Computed values

GaSeF (Pnnm) was studied in rev-vdW-DF2, where its formation energy from the elements equals -1.47 eV per atom.
Within r2SCAN+SOC, Ti2Ge (P-62m) is found to have a density of states N(E) averaged over approximately E_F ± 0.2 eV of 0.562 states/eV per atom.
Sb substituting for Te (site 1 of 3) in WMoSeTe3 (Pmm2) (1 in 12) was studied in r2SCAN+rVV10, where its energy of substitution equals 1.30 eV.
Within r2SCAN, the (100) face of Sr4Sb2N (I4/mmm) (film thickness 12.6 Å) is found to have a nearest-neighbor distance averaged over all atoms of 2.836 angstrom, a slab thickness between the outermost nuclei of 10.35 angstrom and a separation of the closest pair of atoms of 2.505 angstrom.
Within HSE06, the (311) face of L12 NbRu3 (Pm-3m) (film thickness 5.8 Å) is found to have an E_vac − E_F of 4.28 eV.
Substitutional Se on the Cu site in wurtz-stannite Cu2CdSiS4 (site fraction 1/8) was studied in B3PW91, where its theoretical largest E_g near the Fermi energy equals 1.665 eV, its theoretical gap between the highest occupied and lowest unoccupied levels equals 0.997 eV, its total spin moment per cell equals 1 μB and its maximum spin magnetic moment on a single atom equals 0.326 μB. Measurements on undoped Cu2CdSiS4 (wurtz-stannite, Pmn21) find a band gap of 2.45 eV (300 K, indirect).
Within PBEsol, substitutional Mo on the Ta site in B-Ta2O5 (C2/c) (12.5% Mo doping) is found to have a total spin moment per cell of 0.999 μB and a maximum spin magnetic moment on a single atom of 0.689 μB.
Ba6ZnHg2In3 (Immm) was studied in HSE06, where its average volume per atom equals 37.9 A^3/atom.
Within r2SCAN, a neutral interstitial H atom in Sr2Ga3 (Cmcm) (simulation box of 50 atoms) is found to have a density of states N(E) averaged over approximately E_F ± 0.4 eV of 0.537 states/eV per atom.
Within PBEsol, Rb2CdF2Cl2 (I4/mmm) is found to have a C13 of 11.04 GPa, a C33 of 39.90 GPa, a C44 of 6.12 GPa, a ν_H of 0.301, a longitudinal sound velocity v_l (polycrystalline) of 3.307 km/s and a S-wave velocity of the polycrystalline material of 1.765 km/s.
Within r2SCAN, Hf5TiN5 (C2/m) is found to have a density of states N(E) averaged over approximately E_F ± 0.4 eV of 0.383 states/eV per atom.
A neutral vacant Co site (site 1 of 3) in Fe11Co5 (P4/mmm) (simulation box of 32 atoms) was studied in PBEsol, where its density of states N(E) averaged over approximately E_F ± 0.4 eV equals 0.724 states/eV per atom, its spin polarisation near the Fermi level equals -6.41 %, its total spin moment per cell equals 70.69 μB and its maximum spin magnetic moment on a single atom equals 2.700 μB.
ScNaNbVO7 (P1) was studied in HSE06, where its average volume per atom equals 14.0 A^3/atom.
ScNb2Si2 (P4/mbm) was studied in r2SCAN+D3(BJ)-ATM, where its average volume per atom equals 16.3 A^3/atom.
Within HSE06, ScSe (P-6m2) is found to have a density of states N(E) averaged over approximately E_F ± 0.4 eV of 0.881 states/eV per atom.
Within PBEsol+DMFT, Hf substituting for Ta (site 2 of 2) in Ta2WMoN4 (P2/m) (1 in 8) is found to have a max. long-lived d moment (PM state) of 0.085 μB and a largest instantaneous d-shell magnetic moment of 1.643 μB.
Within r2SCAN, the (10-10) face of Y3NiSn5 (P-62m) (film thickness 13.3 Å) is found to have a surface formation energy of 0.52 J/m2.
Substitutional Hf on the Zr site in Zr2Rh2Ag (P4/mbm) (site fraction 1/12) was studied in r2SCAN, where its unit cell dimension a equals 7.533 angstrom, its unit-cell parameter c equals 3.193 angstrom, its average distance from the impurity site to the 6 nearest atoms equals 2.720 angstrom and its relative change in mean atomic volume equals -0.157 %.
Within HSE06, the (111) face of Cs2ThCl6 (Fm-3m) (film thickness 12.3 Å) is found to have an electron affinity χ of 1.36 eV.
Within HSE06, the (101) face of La5In3 (I4/mcm) (film thickness 5.5 Å) is found to have a theoretical E_gap of 0.00 eV.
The (110) surface of Ti4IrCu (P4/mmm) (8.5 Å film) was studied in r2SCAN, where its nearest-neighbor distance averaged over all atoms equals 2.571 angstrom, its slab thickness between the outermost nuclei equals 6.518 angstrom and its separation of the closest pair of atoms equals 2.553 angstrom.
The (010) face of Cs2SiH2F4 (C2/m) (film thickness 5.9 Å) was studied in HSE06, where its electron affinity χ equals 1.19 eV.
Pd substituting for Cu in RbCuTe3 (C2/c) (1 in 6) was studied in r2SCAN+SOC (remark: doubtful: it includes the strain energy of another functional's geometry), where its energy of substitution equals -0.47 eV.
Within r2SCAN, YRhAu2 (I4/mmm) is found to have an average volume per atom of 18.2 A^3/atom.